Simulation summary

GFN1-xTB (tight binding) run on InGaN2 in R3m finished: volume = 15 Å³/atom